Calculated properties

r2SCAN gives TiV$_2$SiC$_4$ (#25) a ΔE$_f$ of -0.10 eV atom⁻¹.
vdW-DF-cx gives InAsO4 (Cmmm) (remark: doubtful: it includes the strain energy of another functional's geometry) a ΔE$_f$ of -1.23 eV atom⁻¹. Experiment gives InAsO4 (phase not stated) a formation enthalpy of -233.8 kcal/mol (298 K).
r²SCAN+D3(BJ) predicts that YTiCu (#129) has a ΔE$_f$ of -0.08 eV atom⁻¹.
r2SCAN gives La2Sc3P4As (Imm2) a ΔE$_f$ of -1.61 eV atom⁻¹.
RPA@r²SCAN predicts that CuAgN$_2$C$_2$O$_2$ (#12) has a ΔE$_f$ of 0.44 eV atom⁻¹.
LDA gives CsCdCuSe2 (Cmme) (remark: doubtful: it includes the strain energy of another functional's geometry) a ΔE$_f$ of -0.62 eV atom⁻¹.
PBEsol gives ScGaAu2O6 (P2/m) a ΔE$_f$ of -1.42 eV atom⁻¹.
optB88-vdW gives LaZnAl (Ima2) (remark: doubtful: it includes the strain energy of another functional's geometry) a ΔE$_f$ of -0.44 eV atom⁻¹.
optB86b-vdW gives In$_5$PSb$_4$ (#160) (remark: doubtful: it includes the strain energy of another functional's geometry) a ΔE$_f$ of -0.05 eV atom⁻¹.
SevenNet-l3i5 (machine-learned potential) gives CdZrIrNi (#216) a ΔE$_f$ of -0.38 eV atom⁻¹.
OFR2 predicts that Ba$_2$HfSe$_4$ (#139) has a ΔE$_f$ of -1.90 eV atom⁻¹.
r²SCAN+D3(BJ)-ATM predicts that LiBiTi$_2$O$_6$ (#99) has a ΔE$_f$ of -2.67 eV atom⁻¹.
r2SCAN predicts that CdMg$_2$Zn$_2$STe$_4$ (#8) has a ΔE$_f$ of -0.82 eV atom⁻¹.
MACE-MPA-0 (machine-learned potential) gives HgZn$_2$In$_2$O$_6$ (#160) a ΔE$_f$ of -1.35 eV atom⁻¹.
HSE06 predicts that Ag$_2$Cu$_3$Ge (#166) (remark: doubtful: it includes the strain energy of another functional's geometry) has a ΔE$_f$ of -0.01 eV atom⁻¹.
PET-OMAD-S+D3(BJ) (machine-learned potential) gives Na$_6$Al$_2$As$_3$P (#8) (remark: doubtful: it relaxed to a cell whose proportions differ from the given one's by over 8%) a ΔE$_f$ of -0.50 eV atom⁻¹.
LDA predicts that Si$_2$Sb$_2$Te$_3$Se$_3$ (#1) has a ΔE$_f$ of -0.20 eV atom⁻¹.
PBEsol gives KLiTa2O6 (Pmm2) a ΔE$_f$ of -2.74 eV atom⁻¹.
HSE06 predicts that CrCuSe4 (P2/m) has a ΔE$_f$ of -0.38 eV atom⁻¹.
HSE06 gives Zn$_7$S$_2$Se$_3$Te$_2$ (#160) a ΔE$_f$ of -0.78 eV atom⁻¹.
BLYP gives LaCdZnAl$_2$ (#119) a ΔE$_f$ of -0.41 eV atom⁻¹.
LDA gives Ba$_2$SrCaO$_8$ (#71) (remark: doubtful: it includes the strain energy of another functional's geometry) a ΔE$_f$ of -2.14 eV atom⁻¹.
r2SCAN gives AuSnSb (P3m1) a ΔE$_f$ of -0.04 eV atom⁻¹.
PBEsol predicts that CdYAl$_4$ (#71) has a ΔE$_f$ of -0.21 eV atom⁻¹.
PBEsol predicts that Zr6Ga2FeN3 (C2/m) has a ΔE$_f$ of -1.10 eV atom⁻¹.
PBEsol gives Pt$_2$B (#123) a ΔE$_f$ of -0.11 eV atom⁻¹.
RPA@r²SCAN gives GaB$_2$P$_3$ (#156) a ΔE$_f$ of -0.28 eV atom⁻¹.
OFR2 predicts that Hf$_3$TiN$_3$ (#160) (remark: doubtful: it includes the strain energy of another functional's geometry) has a ΔE$_f$ of -1.68 eV atom⁻¹.
MS1 gives YZrIn (#194) a ΔE$_f$ of -0.31 eV atom⁻¹.
HSE06 gives Pd$_6$GeSi$_2$ (#174) (remark: doubtful: it includes the strain energy of another functional's geometry) a ΔE$_f$ of -0.84 eV atom⁻¹.
SevenNet-0 (machine-learned potential) gives MgLaNi$_2$Zn$_2$ (#164) a ΔE$_f$ of -0.30 eV atom⁻¹.
PBEsol predicts that lanthanum diarsenide (LaAs$_2$) (#14) has a ΔE$_f$ of -1.07 eV atom⁻¹.